formula  case  method  remark  result
α-cristobalite SiO2(101) surface with 4.9 single silanol groups per nm²  band of the Si-O stretch of OH bonded to Si (mixed with the symmetric N-C stretch of CH3 bonded to N; one mode per cell) at the reacting site after the step O-H* + HfCp(NMe2)3 → O-Hf(NMe2)3* + CpH, supercell cross-section 1.6 nm²  r²SCAN+rVV10  the product may have lower forms  mean bond distance of the stretching bonds 1.607 angstrom; bond-projected interatomic force constant in Cartesian coordinates 28.7 eV/Å²; relative weight of the specified vibration in the band 57 %
amorphous InGaZnO4 with 6.9 OH per nm²  band of the symmetric Si-Cl stretch of Cl bonded to Si (the 2nd highest in wavenumber of 3 such; one mode per cell) at the reacting site before the step O-H* + O-Si(SiCl3)Cl2* → (O)2Si(SiCl3)Cl* + HCl (earlier: Si2Cl6 binds at O-H and loses Cl as HCl; SiCl3 = trichlorosilyl), 1.2 nm² cell  rev-vdW-DF2  one small patch, and a learned potential made the glass  mean bond distance of the stretching bonds 2.069 angstrom
(0001) face of beta-Si3N4 carrying 6.0 NH2 sites and 6.0 NH sites per nm²  band of the Si-N stretch of NH2 bonded to Si (one mode per cell) at the reacting site after the step N-Hf(NH2)(NMe2)2* + NH3 → N-Hf(NH2)2(NMe2)* + HNMe2 (earlier: Hf(NMe2)4 binds at N-H and loses NMe2 as HNMe2, then NH3 replaces the grafted group's NMe2 with NH2, releasing HNMe2), supercell cross-section 1.5 nm²  PBEsol  another conformer than in r2SCAN+rVV10; the product may have lower forms  mean bond distance of the stretching bonds 1.714 angstrom
HfO2(-111) (monoclinic, hydroxylated, terminal OH 2.3/nm², bridging OH 2.3/nm²)  band of the antisymmetric C-F stretch of CF bonded to C and two F (the lower in wavenumber of 2 such; one mode per cell) at the reacting site after the step OH* + CF3COOH → O2CCF3* + H2O, supercell cross-section 1.3 nm²  rev-vdW-DF2  the product may have lower forms  mean bond distance of the stretching bonds 1.360 angstrom